We ran HSE06 hybrid DFT on an O-on-P substitution (O_P) in GaAl3P4 (P-43m) (an ordered alloy) and found that its distance from the O atom to its nearest neighbour, Al (charge +1) is 1.93 Å, its displacement of the O atom from the lattice site (charge +1) is 0.51 Å, its distance from the O atom to its nearest neighbour, Al (charge 0) is 1.90 Å, its displacement of the O atom from the lattice site (charge 0) is 0.65 Å, its distance from the O atom to its nearest neighbour, Al (charge -1) is 1.85 Å and its displacement of the O atom from the lattice site (charge -1) is 0.85 Å.
When an O interstitial defect (O_i) in Al8SbAs7 (F-43m) (an ordered alloy) is calculated with r2SCAN meta-GGA, the distance from the O atom to its nearest neighbour, Al (charge +1) is 1.81 Å, the distance from the O atom to its nearest neighbour, Al (charge -1) is 1.92 Å and the distance from the O atom to its nearest neighbour, Al (charge -2) is 1.96 Å.
We ran HSE06 hybrid DFT on O on Sb's site in GaAlSb2 (P-4m2) (an ordered alloy) and found that its distance from the O atom to its nearest neighbour, Al (charge +1) is 1.74 Å, its displacement of the O atom from the lattice site (charge +1) is 0.97 Å, its distance from the O atom to its nearest neighbour, Al (charge -1) is 1.73 Å and its displacement of the O atom from the lattice site (charge -1) is 1.26 Å.